[harmonic transition-state theory on RPBE//rev-vdW-DF2] the reaction MoCp(CO)2(NO)* → Mo(cyclo[CCHCHCHCH])(CO)2(NO)* + H* on Mo(110) (remark: a ligand is bound by another atom than usual; it probably has a faster way to split): log10 of the backward rate constant in s⁻¹ (300 °C, per site at unit coverages) = -4.7
[a collision-limit estimate on r2SCAN-D4//PBE0-D3(BJ)] gas-phase reaction Sc(OSiMe3)3 → Sc(OSiMe3)2 + OSiMe3 (remark: not checked against measurements): log10 of an upper bound on the high-pressure rate constant in s⁻¹ (200 °C) = -40.4, log10 of an upper bound on the high-pressure rate constant in s⁻¹ (300 °C) = -30.1, log10 of an upper bound on the high-pressure rate constant in s⁻¹ (400 °C) = -22.9
[PBE0-D3(BJ)] gas-phase reaction GaEt3 + NH3 → GaEt2(NH2) + C2H6 (remark: not checked against measurements): reaction enthalpy at 298 K = -67.8 kJ/mol, reaction entropy at 298 K and 1 bar = -2 J/(mol K)
[r2SCAN+rVV10] antipolar orthorhombic (Pbca) ZrO2 with Mn on 6.25% of the cation sites and compensating vacancies on 3.12% of the O sites, stress-free, one quasi-random Zr30Mn2O62 cell: effective coordination number of Mn = 5.6, mean bond length of Mn = 2.178 Å, effective coordination number of Zr = 6.7, mean bond length of Zr = 2.142 Å, effective coordination number of O = 3.4, mean bond length of O = 2.142 Å